DFT results

| crystal | space group | method | volume per atom [Å3/atom] |
|---|---|---|---|
| Tm11S14 | Cm | r²SCAN | 22.4 |